ZnO (P63mc), substitutional P on the O site at the (11-20) prismatic stacking fault, with a shift of 1/2[1-101], charge -1; r2SCAN; net atomic charge of P from Bader analysis, site nearest the fault plane -1.04 e; nearest-neighbour distance of P at the site closest to the fault plane 2.229 Å; phosphorus Bader net charge away from the fault (bulk-like site) -1.00 e; shortest bond length of P in the bulk-like region away from the fault 2.212 Å
zincblende InP (F-43m), In vacancy defect (VIn), charge -3; r2SCAN; mean Bader charge on 4 P atoms at 2.2 Å from the defect centre -0.66 e; mean Bader charge on 12 In atoms at 4.0 Å from the defect centre 0.79 e
zincblende GaP, O on the P site (OP), charge -1, atom: P with 4 Ga at 2.35 to 2.76 Å, 3.3 Å from the defect; r2SCAN; ground-state q_Bader(P) -0.78 e; change in P Bader charge relative to the perfect crystal 0.02 e
Ir(111), with a quarter layer of O in fcc hollows (2×2), P atom (bonded to 3 H, and to Ir of the surface) of intact adsorbed PH3, coverage 0.98 per nm²; r2SCAN on r2SCAN+rVV10 geometries (remark: at best metastable, as a reacted form is lower); Bader atomic charge q(P) in the electronic ground state 1.76 e; atoms-in-molecules (AIM) charge on P with the core vacancy present and its charge counted 0.33 e; core-hole-induced increase in the adsorbate's Bader electron count (overestimates CT) 0.77
hydroxylated α-Al2O3 (0001) facet with bridge-bonded OH at a surface concentration of 15.3/nm², P atom (bonded to 5 F, and to O of the surface) of intact adsorbed PF5, coverage 0.73 per nm²; r2SCAN on r2SCAN+rVV10 geometries (remark: at best metastable, as a reacted form is lower; a bond of the surface opens); Bader atomic charge q(P) in the electronic ground state 3.87 e; atoms-in-molecules (AIM) charge on P with the core vacancy present and its charge counted 3.58 e; core-hole-induced increase in the adsorbate's Bader electron count (overestimates CT) 0.40
Rh (Fm-3m), P–vacancy complex, P next to 12 Rh; r2SCAN; q_Bader(P) -0.10 e; Bader atomic volume of phosphorus 13.2 Å³
Al3Sc (Pm-3m), V_Al–P complex, P next to 4 Sc and 8 Al; r2SCAN; q_Bader(P) -1.66 e; Bader atomic volume of phosphorus 24.1 Å³
W (Im-3m), P_i diffusion, at the highest saddle for diffusion in three dimensions, P next to 6 W; r2SCAN; q_Bader(P) -0.96 e; Bader atomic volume of phosphorus 12.8 Å³